Compound	Space group	Method	Remark	Result
double perovskite Ca2ScOsO6	-	PBEsol	not the ground state	net magnetic moment 0.29 μB/atom
Sc2AsPS8	P1	HSE06+D3	-	mean distance from As to its 4 nearest neighbours 2.156 Å